Calculated properties

Crystal; Symmetry; System; Functional; Remark; Result; experiment
Hf3Ge2; P4/mbm; Ir substituting for Ge, 1 in 12; r2SCAN; -; substitution energy 0.4 eV; -
SrPdZnGe2; I-4m2; Pt substituting for Pd, 1 in 5; HSE06; -; average DOS within approximately ±0.4 eV of the Fermi level 0.269 states/eV per atom; -
AgInS4Zn2; I-42m, no. 121; copper substitutional on zinc, 1/10 substitution; DD-r²SCANH; -; "theoretical width of the largest electronic gap close to E_F 1.341 eV; theoretical E_LUMO − E_HOMO 0.965 eV; total spin magnetic moment of the cell 1 μB; largest single-site spin moment (m_max) 0.501 μB"; undoped Ag0.5In0.5ZnS2 (alloy): optical gap 1.95 eV (solid solution of ZnS and AgInS2)
CrHO2; Cc, no. 9; neutral chromium vacancy, cell size N_atoms = 32; r²SCAN+rVV10; doubtful: the moment doesn't fit the electron count, so bands are partly filled on this k-mesh; "total spin magnetic moment of the cell 1.435 μB; largest single-site spin moment (m_max) 2.435 μB"; -
paramontroseite vanadium dioxide; -; -; HSE06; doubtful: it includes the strain energy of another functional's geometry; formation energy per atom -2.5 eV atom⁻¹; VO2 (alpha, monoclinic, P21/c): formation enthalpy -717.6 kJ/mol (298 K)
Ge3Hf3Ti2; P63/mcm, no. 193; gallium substitutional on germanium, 1/12 substitution; SevenNet-l3i5 (machine-learned potential); -; substitution energy 0.6 eV; -
Cu4MnSc5; P4/mmm, no. 123; -; EV93; -; "average DOS within approximately ±0.2 eV of the Fermi level 0.901 states/eV per atom; spin polarization ratio near the Fermi energy -23.34 %; largest single-site spin moment (m_max) 2.132 μB"; -
Co5Mo (10-10) surface; P-62m, no. 189; t_film = 15.1 Å; PBEsol; -; work function 4.6 eV; -
Nb2TaW8 (001) surface; C2/m, no. 12; t_film = 20.6 Å; N12; -; work function 3.5 eV; -
Cu2MgSe2 (10-11) surface; R-3m, no. 166; t_film = 10.0 Å; vdW-DF-cx; -; electron affinity χ 4.6 eV; -
ordered Sn0.25Si0.25Ge0.5; Pm, no. 6; neutral tin-on-germanium antisite defect (next to 3 Ge and 1 Sn), 32-atom cell, chemical potentials of the pure elements; r²SCAN+rVV10; -; E_form 0.0 eV; -
AgHfZn (10-10) surface; P-62m, no. 189; t_film = 6.7 Å; PBEsol; -; work function 4.3 eV; -
BrCl2RbSr (100) surface; P4/mbm, no. 127; t_film = 11.4 Å; GW (G0W0@r²SCAN); -; theoretical E_g^dir 7.631 eV; -
Fe2PdNi; I4/mmm; (100) surface, 3.6 Å film; r2SCAN; -; magnetization M 1.9 μ_B/atom; -
CaNSnY2; P4/mmm, no. 123; -; HSE06; -; average DOS within approximately ±0.4 eV of the Fermi level 0.344 states/eV per atom; -
VSn2S6; R-3; sheet, 2 layers; HSE06+D3(BJ); -; theoretical bandgap 0.0 eV; -
Li2SnF6; P42/mnm; (001) surface, 4.6 Å film; HSE06; -; surface energy per unit area 0.2 J/m2; -
Au3Sb2; -; (0001) film, about 8 Å thick, with Pt for the outermost Au; HISS; -; theoretical bandgap 0.0 eV; -
ordered In0.5Ga0.5Se; P-6m2, no. 187; neutral indium vacancy (next to 1 In and 3 Se), cell size N_atoms = 48; HSE06+D3(BJ); -; theoretical E_LUMO − E_HOMO 0.000 eV; -
CrCoB; Fmmm; -; r2SCAN; -; atomic volume 9 Å³/atom; -
CaS2Y; R-3m, no. 166; tantalum substitutional on calcium, 1/7 substitution; HSE06; -; average DOS within approximately ±0.4 eV of the Fermi level 0.261 states/eV per atom; -
CoH6LiNa2 (110) surface; Fm-3m, no. 225; t_film = 4.9 Å; LDA; doubtful: it includes the strain energy of another functional's geometry; surface energy per unit area 0.7 J/m2; -
CoGaTi2 (110) surface; P4/mmm, no. 123; t_film = 5.9 Å; AM05; doubtful: it includes the strain energy of another functional's geometry; surface energy per unit area 1.9 J/m2; -
corundum-type Ti2O3; R-3c; Au substituting for Ti, 25% Au; PBEsol; -; average DOS within approximately ±0.4 eV of the Fermi level 0.652 states/eV per atom; -